Computed values

orthorhombic lanthanum beryllium nitride (LaBeN2) (Immm, orthorhombic) by r²SCAN => mass per unit volume 5.54 g/cm³, density of states at the Fermi level 0.09 per eV per atom